{"formula": "Y3CuIn5", "sg": "#189", "xc": "r²SCAN", "remark": "metallic, and in good metals electrons carry most of the heat", "B/G ratio": 2.00, "v_l [km/s]": 4.08, "transverse elastic wave velocity v_t [km/s]": 2.23, "average speed of sound [km/s]": 2.49, "Debye temperature (Θ_D) [K]": 257, "amorphous limit of the lattice thermal conductivity [W m-1 K-1]": 0.57}
{"formula": "EuPd2As2", "sg": "#139", "xc": "r²SCAN", "occupied As 4s band center relative to the Fermi level [eV]": -11.77, "number of electrons in occupied 4p states per As atom": 3.5, "occupied As 4p band center relative to the Fermi level [eV]": -4.12}